Simulation summary

When Zr-substituted Pca2₁ HfO₂, 75% of cation sites (stress-free, one quasi-random Zr24Hf8O64 cell, uniform polarization reversal with the polar and spacer layers swapping roles) is calculated with DFT-LDA (remark: not checked against measurements), the energy of the switched state referenced to the as-built state, dopants staying on the same sites is 0.1 meV per formula unit and the half of the polarisation reversal 2P_s along the c-axis is 56.5 μC/cm².
We ran r²SCAN on Ti-substituted Pca2₁ Hf₀.₅Zr₀.₅O₂, 6.25% of cation sites ((111) film at 0% biaxial strain, one quasi-random Hf15Zr15Ti2O64 cell, uniform polarization reversal with the polar and spacer layers swapping roles) (remark: not checked against measurements) and found that its energy of the switched state referenced to the as-built state, dopants staying on the same sites is 0.0 meV per formula unit and its half of the polarisation reversal 2P_s along the c-axis is 50.3 μC/cm².
We ran r²SCAN on polar orthorhombic (Pca21) HfO₂ with 6.25% Si on the cation sites, the dopants filling adjacent cation planes in turn, normal to the b axis (stress-free, Hf30Si2O64 cell, uniform polarization reversal through the tetragonal structure) (remark: not checked against measurements) and found that its energy of the switched state referenced to the as-built state, dopants staying on the same sites is 0.4 meV per formula unit and its half of the polarisation reversal 2P_s along the c-axis is 30.5 μC/cm².
When Pca2_1 HfO₂:(La,Ce) with 6.25% La and 3.12% Ce on the cation sublattice and 1.56% charge-compensating V_O on the O sublattice (stress-free, one quasi-random Hf29La2CeO63 cell, uniform polarization reversal with the polar and spacer layers swapping roles) is calculated with r²SCAN (remark: not checked against measurements), the energy of the switched state referenced to the as-built state, dopants staying on the same sites is 17.2 meV per formula unit and the half of the polarisation reversal 2P_s along the c-axis is 43.7 μC/cm².